DFT results

Crystal; Space group; Functional; Remark; Formation energy [eV per atom]
GaPdNb; P6₃/mmc, no. 194; PBEsol; -; -0.47
InTi₃C₂ MAX phase; -; r2SCAN; -; -0.93
ScSb₃Se₄S₂; Pm, no. 6; MACE-MPA-0+D3(BJ) (machine-learned potential); -; -0.69
OsV; Pm3̄m, no. 221; r2SCAN; -; -0.31
HfZrMo4; F-43m; AM05; -; -0.14
Hf3TiN4; I4/mmm; r2SCAN+SOC; doubtful: it includes the strain energy of another functional's geometry; -1.88
In₃Ga₂AsBi₄; Imm2, no. 44; r2SCAN; -; -0.09
Pt2CuAl; P4/mmm; HSE06; -; -0.85
GaZn₂Ag; R3m, no. 160; r2SCAN; -; 0.03
Cu₃IrPt₂; P4/mmm, no. 123; r2SCAN; -; 0.00
CdMg2Zn2S2Te3; Cm; LDA; doubtful: it includes the strain energy of another functional's geometry; -0.71
Sn₂Ge₃S₂Te₃; Cm, no. 8; PET-MAD-S 1.6 (machine-learned potential); -; -0.17
AgCo₂Sc; P4/mmm, no. 123; LDA; -; -0.05
As₃PS₆; P2₁, no. 4; rVV10; -; -0.25
SnAuNi₃Ag; R3m, no. 160; PBEsol; -; 0.06
Hg₃Mg₃Se₂S₄; Cm, no. 8; optB88-vdW; doubtful: it includes the strain energy of another functional's geometry; -0.83